First-principles data

Q: What does HSE06 (partly with r2SCAN force constants) + T-matrix and Boltzmann transport give for In on C's site in 4H-SiC [P63mc] (4H polytype, hexagonal (h) C site, charge +1, 2 unpaired electrons, no free-carrier scattering, 1e20 defects/cm³, 300 K, relaxation-time approximation) (remark: the same calculation in r2SCAN missed its lab check on dopants that give free carriers; the defect's scattering is probably a little low; leaves out scattering by the defect's spin or reorientation; from a small supercell, whose images affect the defect strongly)?
A: The phonon frequency (below which 50% of the heat is carried) is 2.6 THz and the phonon mean free path (below which 50% of the heat is carried) is 300 nm.